DFT results

DFT (LDA) predicts that the (010) facet of orthorhombic BiTlCl4 in Cmmm, #65 (20.2 Å film) (remark: doubtful: it includes the strain energy of another functional's geometry) has a γ_surf of 0.10 J m-2.

vdW-DF gives the (100) facet of monoclinic ordered Hf0.5Zr0.5Si in P21/m, #11 (5.3 Å film) a calculated bandgap of 0.00 eV.

DFT-HSE06 gives a two-dimensional crystal of rhombohedral GeCrTe3 in R-3, #148 (1 layer) a largest single-site spin moment (m_max) of 3.341 μB.

HSE06@PBE gives Te_S (site 2 of 5) in trigonal Sn3S5Se in P3m1, #156 (1 in 20) a calculated largest spacing between adjacent energy levels near the Fermi level of 1.367 eV and a calculated gap between the highest occupied and lowest unoccupied levels of 1.367 eV.